When the reactant complex of the gas-phase oxidative addition RhCp(CO) + HBr → RhHCpBr(CO) (S = 0) is calculated with ωB97X-D3(BJ), the entropy relative to the separated reactants at 298 K and 1 bar is -134.1 J/(mol K) and the net charge of the first reactant fragment from Hirshfeld population analysis is -0.17 e. When the Al_Ge-H_i complex in alpha-quartz germanium dioxide (space group P3121) (charge 0, atom: O with 1 Ge at 1.71 Å and 1 Al at 1.73 Å, 1.7 Å from the defect) is calculated with r2SCAN, the ground-state Bader charge of O is -1.41 e and the change in O Bader charge relative to the perfect crystal is -0.15 e. We ran r2SCAN on InGaZnO4 (R3m) with Sb on 11.1% of the Zn sites (1.4×10²¹ cm⁻³) (crystal with Ga and Zn in separate layers, periodic array of neutral dopants, at the undoped r2SCAN lattice, site symmetry m, no spin-orbit coupling) (remark: not checked against measurements; another form is close in energy, and other methods may prefer it) and found that its EF − E_CBM is 0.835 eV. We ran ωB97M-V/SMD//B3LYP-D4 on W-O bond breaking by H2O in the water-solvated WO2(OH)-OWO2OH cluster model of WO3 (1 extra explicit H2O, pure water, hydrolysis) (remark: this method missed its lab check; the change with temperature is unreliable; the metal has fewer neighbors than in many solids, so may react far more easily than its film; the metal may hold too few waters; ωB97M-V's barriers on metals are below measured ones; forms with a further bridge, which can be much lower, were left out) and found that its ΔG‡ at 80 °C (maximum rise in G from the reactants or any prior minimum) is 35.4 kJ mol⁻¹, its log10 of the Eyring rate constant per bond (s⁻¹) in pure water at 80 °C is 7.6, its ΔG‡ at 160 °C (maximum rise in G from the reactants or any prior minimum) is 37.5 kJ mol⁻¹ and its log10 of the Eyring rate constant per bond (s⁻¹) in pure water at 160 °C is 8.4. When a Si dangling bond (backed by three O) near the interface of SiO2 on Si(001) under 1.5% biaxial compression (3.6 Å into the amorphous SiO2 from interface 2, total charge 0, reaction: Si• + H2 → Si-H + H) is calculated with HSE06 + transition-state theory with a kT/h prefactor (remark: one path at one site in one model; an end point may not be fully relaxed; this method missed its lab check), the log₁₀ of the forward reaction rate (s⁻¹) including zero-point energy at 125 °C is 8.6 and the log₁₀ of the forward reaction rate (s⁻¹) including zero-point energy at 400 °C is 10.6. When an ordered monolayer of the phosphonic acid C11H25O3P (R-PO(OH)2 → RPO3H* + H*, R = undecyl, H* on a surface anion) on bare AlN(10-10) (3.24 molecules per nm², 1 per cell) is calculated with BEEF-vdW on rev-vdW-DF2 geometries (remark: this kind of calculation missed its lab check; such changes were mostly too negative; protons moved, so the layer isn't quite the equation's product), the ΔWF upon coating (vacuum-level offset, band bending not included) is 0.88 eV. We ran optB88-vdW//rev-vdW-DF2 on *BH3 → *BH2 + *H on Mo(110) predosed with oxygen to 10.7 atoms nm⁻² (lateral cell area: 1.12 nm²) (remark: the same calculation in rev-vdW-DF2 missed its lab check on clean surfaces' barriers; the layer has a lower arrangement that the search missed; the layer rearranges into a higher form than its reference, and a lower one may exist; any barrier to entering the layer is left out) and found that its transition-state energy referenced to the vapor-phase reactant is -1.82 eV. When gaseous Co(CO)(NO)(NCMe) (name: (acetonitrile)(carbonyl)(nitrosyl)cobalt) is calculated with B2GP-PLYP-D3(BJ)//ωB97X-D3(BJ) (remark: not checked against measurements; an electronic state is unsure), the VDE (rearranged anion) is 2.05 eV. We ran PBEsol on the band of the antisymmetric C-H stretch of CH3 bonded to N (the higher in wavenumber of 2 such; 5 modes per cell) at the reacting site after the step O-SiMe3* + Sn(NMe2)4 → O-Sn(NMe2)3* + SiMe3(NMe2) (earlier: SiMe3(NMe2) binds at O-H and loses NMe2 as HNMe2) on α-cristobalite SiO2(101) with 4.9 single silanols per nm² (1.6 nm² cell) (remark: such values missed their lab check in r2SCAN+rVV10; the product may have lower forms) and found that its mean harmonic wavenumber weighted by IR intensity is 3026 cm⁻¹. We ran r2SCAN+rVV10 on initially bare Si-Co-Si-trilayer-terminated CoSi2(111) after adsorption of 24.6 O per nm² (A = 1.10 nm² per surface cell) (remark: a rebuilt layer, which a real surface needn't reach; the slab may be too thin) and found that its mean net atomic charge (Bader) before modification, surface Si that gains 1 added O neighbors is 0.59 e, its mean atoms-in-molecules (AIM) Bader charge after the modification for surface Si having 1 added O in its coordination shell is 1.08 e, its pre-modification average Si–Co back-bond distance (bonds that remain unbroken) at surface Si sites that bind 1 added O is 2.304 Å and its final mean length of surviving Si–Co back bonds at surface Si coordinated by 1 added O is 2.341 Å. When scission of Ti(C6H6)2* into Ti(C6H6)* and C6H6* on Si-terminated TiSi2 (111) in the C54 structure, precovered with 8.8 silicon atoms per nm² (lateral cell area: 1.82 nm²) is calculated with r2SCAN+rVV10//rev-vdW-DF2 (remark: the same calculation in rev-vdW-DF2 missed its lab check on clean surfaces' barriers; the search may have missed a lower arrangement of the layer; DFT didn't follow the whole path; the clean surface's value is doubtful), the ΔETS relative to the clean surface (gas-phase reference for both) is -0.90 eV. When an O atom (neighbours Ga at 1.85 Å (which has 4 O), Ga at 1.87 Å (4 O), Ga at 1.92 Å (4 O); 3.99 Å from the defect) at an O vacancy (charge +2; the missing O was bonded to 2 Ga and 1 Zn; nearest metals Ga at 2.1 Å, Zn at 2.1 Å, Ga at 2.5 Å, Zn at 2.8 Å and Ga at 3.1 Å) in amorphous Ga-Zn mixed oxide with a molar Ga-to-Zn ratio of 2:1 is calculated with LAK with a full core hole on r2SCAN geometries (remark: such values missed their lab check; a learned potential made the glass; includes a lasting rearrangement of the glass), the E_onset(with defect) − E_onset(without defect) for the same atom's O K-edge absorption is 0.54 eV and the shift in the center of gravity of the O K-edge absorption relative to the same atom without the defect is 0.05 eV.